First-principles data

[r2SCAN+rVV10] BiLaOSe2 [P4/nmm]: cell volume per atom = 24.9 Å^3/atom
[r2SCAN meta-GGA] NaCuF3 [C2/c]: computed band gap Eg = 1.30 eV
[GGA-PBE] Bi3Zn4Rb [R-3m]: cell volume per atom = 30.8 Å^3/atom
[r2SCAN meta-GGA] Bi5ZrSm3 [P63/mcm]: enthalpy of formation = -0.86 eV per atom
[r2SCAN meta-GGA] alpha-ReCsO4 [I41/amd]: cell volume per atom = 21.5 Å^3/atom
[a learned potential, on a structure that the potential relaxed and DFT didn't] C20Sb3O2F5 [P1]: MLIP-relaxed volume (no DFT relaxation) = 12.71 Å^3/atom, formation energy from a machine-learning potential on its own relaxed structure without DFT relaxation = -0.667 eV per atom, MLIP energy above competing phases (MLIP-relaxed structure, no DFT relaxation) = 42 meV atom⁻¹
[GGA-PBE] Lu2O3 [R-3c], without spin polarization: enthalpy of formation = -3.48 eV per atom [expt.: Lu2O3 (Ia-3): formation enthalpy = -449.8 kcal/mol (298 K)]
[r2SCAN meta-GGA] Ag4CuMg4Na [P4/m]: computed band gap Eg = 0.00 eV